Calculated properties

formula  case  functional  remark  net Ir deposition per ALD cycle at 100 °C [atoms/nm²]
Ir-on-Ir(211) thermal ALD with a CpIr(CH2=CHCH=CH2) half-cycle followed by the N2H4 half-cycle  doses: 10 Pa for 2 s then 100 Pa for 10 s, with 5 s purges  a mean-field microkinetic model on r2SCAN+rVV10//rev-vdW-DF2 (worse than guessing on published processes)  this model missed its lab check; every site acts as a step edge in the model; the precursor already loosens a ligand as it lands; the model has no sink for the precursor's carbon, so any that stays limits growth; no growth of Ir, with solid C favoured; that may be false, as this functional puts deposition too far uphill  0.012